compound	symmetry	case	method	theoretical band gap [eV]
monoclinic BaSr5SO3Te2	Cm, No. 8	-	DD-r2SCANH+SOC	2.52
tetragonal SrAuCuSi2	I-4m2, No. 119	under uniaxial strain of +1.6% in the [001] direction, other dimensions fixed	HSE	0.00